Formula & Space group & Theory & Result \\
\hline
tetragonal Li2AlBTe4 & #82 & B3LYP & net magnetic moment 0.00 μB per atom \\
Rb7NbBi2Sb2 & Imma & Boltzmann equation in r²SCAN+rVV10 & share of the lattice thermal conductivity that is tunnelling between modes in r2SCAN with dispersion forces at 300 K 20 %; ratio of the best direction's lattice thermal conductivity to the worst's at 300 K by the Boltzmann equation in r2SCAN 1.68; lattice thermal conductivity in its worst direction at 300 K by the Boltzmann equation in r2SCAN 0.32 W/(m K); mean width of the phonons, as a share of their frequency, in r2SCAN with dispersion forces at 300 K 3.5 %; mean lattice thermal conductivity at 300 K by the Boltzmann equation in r2SCAN 0.41 W/(m K) \\